At the r²SCAN level, La₂Zn₃Sn₃ [Pmmm] shows a mean Bader charge (La) of 1.29 e, a mean Bader charge (Zn) of -0.28 e and a mean Bader charge (Sn) of -0.59 e.

According to r²SCAN, ScCo₄Al [F4̄3m] has a mean Bader charge (Sc) of 1.51 e, a mean Bader charge (Co) of -0.62 e and a mean Bader charge (Al) of 0.98 e.

According to r²SCAN, Ag3AsS4 [I-42m] has a mean Bader charge (Ag) of 0.46 e, a mean Bader charge (As) of 1.15 e and a mean Bader charge (S) of -0.64 e.

At the r²SCAN level, Co₃Ga₃Ge [R3̄m] shows a mean Bader charge (Co) of -0.31 e, a mean Bader charge (Ga) of 0.33 e and a mean Bader charge (Ge) of -0.05 e.

At the r²SCAN level, ScHf₃C₂Se₂ [P3m1] shows a mean Bader charge (Sc) of 1.65 e, a mean Bader charge (Hf) of 1.85 e, a mean Bader charge (C) of -2.28 e and a mean Bader charge (Se) of -1.32 e.

According to r²SCAN, CaYNi₄Si₄ [P4/mmm] has a mean Bader charge (Ca) of 1.38 e, a mean Bader charge (Y) of 1.73 e, a mean Bader charge (Ni) of -0.59 e and a mean Bader charge (Si) of -0.19 e.

At the r²SCAN+rVV10 level, Mg₃InBi [P1̄] shows a mean Bader charge (Mg) of 1.33 e, a mean Bader charge (In) of -1.87 e and a mean Bader charge (Bi) of -2.11 e.

According to r²SCAN+rVV10, C₈H₁₀FNO₄ [C2] has a mean Bader charge (C) of 0.52 e, a mean Bader charge (H) of 0.27 e, a mean Bader charge (O) of -1.26 e, a mean Bader charge (N) of -1.17 e and a mean Bader charge (F) of -0.69 e.

According to r²SCAN+rVV10, C₁₂H₁₈O₂S [C2] has a mean Bader charge (C) of 0.00 e, a mean Bader charge (H) of 0.07 e, a mean Bader charge (O) of -1.27 e and a mean Bader charge (S) of 1.28 e.

According to r²SCAN+rVV10, C₁₈H₁₁ClN₂S [P1̄] has a mean Bader charge (C) of 0.10 e, a mean Bader charge (H) of 0.08 e, a mean Bader charge (N) of -1.27 e, a mean Bader charge (S) of 0.15 e and a mean Bader charge (Cl) of -0.26 e.

According to r²SCAN, Sn₆TaOF₁₅ [Cc] has a mean Bader charge (Sn) of 1.62 e, a mean Bader charge (Ta) of 3.17 e, a mean Bader charge (O) of -1.20 e and a mean Bader charge (F) of -0.78 e.

According to r²SCAN, FeRh₄In₃ [P4/mmm] has a mean Bader charge (Fe) of 0.73 e, a mean Bader charge (Rh) of -0.68 e and a mean Bader charge (In) of 0.67 e.

At the r²SCAN level, AuGaS₂ [R3̄m] shows a mean Bader charge (Au) of 0.18 e, a mean Bader charge (Ga) of 1.39 e and a mean Bader charge (S) of -0.78 e.

At the r²SCAN level, MgHfZr [P4/nmm] shows a mean Bader charge (Mg) of 0.57 e, a mean Bader charge (Hf) of 0.04 e and a mean Bader charge (Zr) of -0.58 e.

At the r²SCAN level, lithium niobate [Amm2] shows a mean Bader charge (Li) of 0.92 e, a mean Bader charge (Nb) of 2.87 e and a mean Bader charge (O) of -1.26 e.

At the r²SCAN level, monoclinic Ta₆S shows a mean Bader charge (Ta) of 0.28 e and a mean Bader charge (S) of -1.65 e.

According to r²SCAN, YSc₂Mg [I4/mmm] has a mean Bader charge (Mg) of -0.72 e.

According to r²SCAN+U, Rb2WCl2F4 [C2/m] has a mean Bader charge (Rb) of 0.90 e, a mean Bader charge (W) of 2.58 e, a mean Bader charge (Cl) of -0.70 e and a mean Bader charge (F) of -0.75 e.

At the r²SCAN level, La5Cu5O13 [P4/m] shows a mean Bader charge (La) of 2.14 e, a mean Bader charge (Cu) of 1.13 e and a mean Bader charge (O) of -1.26 e.

At the r²SCAN level, YRhPdGe₂ [P4/nmm] shows a mean Bader charge (Y) of 1.80 e, a mean Bader charge (Rh) of -0.71 e, a mean Bader charge (Pd) of -1.03 e and a mean Bader charge (Ge) of -0.03 e.

According to r²SCAN+rVV10, CaPtBi [F4̄3m] has a mean Bader charge (Ca) of 1.39 e, a mean Bader charge (Pt) of -1.33 e and a mean Bader charge (Bi) of -0.06 e.

At the r²SCAN+rVV10 level, K₄P₂S₆ [P2₁/c] shows a mean Bader charge (K) of 0.83 e, a mean Bader charge (P) of 1.34 e and a mean Bader charge (S) of -1.00 e.

According to r²SCAN, CrRhPt₂ [I4̄m2] has a mean Bader charge (Cr) of 1.12 e, a mean Bader charge (Rh) of -0.09 e and a mean Bader charge (Pt) of -0.51 e.

According to r²SCAN, SrAl₂Ge₂O₈ [C2/c] has a mean Bader charge (Sr) of 1.71 e, a mean Bader charge (Al) of 2.57 e, a mean Bader charge (Ge) of 2.51 e and a mean Bader charge (O) of -1.49 e.

According to r²SCAN, MgTa₃B₈ [P6/mmm] has a mean Bader charge (Mg) of 1.67 e, a mean Bader charge (Ta) of 1.55 e and a mean Bader charge (B) of -0.79 e.

At the r²SCAN level, SrCaMgGa [F4̄3m] shows a mean Bader charge (Sr) of 1.18 e, a mean Bader charge (Ca) of 1.27 e, a mean Bader charge (Mg) of -0.53 e and a mean Bader charge (Ga) of -1.92 e.

According to r²SCAN+rVV10, RbNa₂SbBr₆ [R3] has a mean Bader charge (Rb) of 0.86 e, a mean Bader charge (Na) of 0.87 e, a mean Bader charge (Sb) of 1.45 e and a mean Bader charge (Br) of -0.68 e.

At the r²SCAN+rVV10 level, TlSrScBr₆ [P3̄1c] shows a mean Bader charge (Tl) of 0.73 e, a mean Bader charge (Sr) of 1.59 e, a mean Bader charge (Sc) of 1.93 e and a mean Bader charge (Br) of -0.71 e.

At the r²SCAN+rVV10 level, BaSrPt [C2/m] shows a mean Bader charge (Ba) of 0.96 e, a mean Bader charge (Sr) of 0.89 e and a mean Bader charge (Pt) of -1.85 e.

According to r²SCAN+rVV10, LaY₂ScAs₄ [P2/m] has a mean Bader charge (La) of 1.63 e, a mean Bader charge (Y) of 1.81 e, a mean Bader charge (Sc) of 1.71 e and a mean Bader charge (As) of -1.74 e.

At the r²SCAN+rVV10 level, C₁₆H₁₆N₄O₆S₂ [P1̄] shows a mean Bader charge (C) of 0.20 e, a mean Bader charge (H) of 0.24 e, a mean Bader charge (O) of -1.41 e, a mean Bader charge (N) of -1.36 e and a mean Bader charge (S) of 3.39 e.

At the r²SCAN+rVV10 level, Zn2PAt [I-42d] shows a mean Bader charge (Zn) of 0.64 e, a mean Bader charge (P) of -0.86 e and a mean Bader charge (At) of -0.41 e.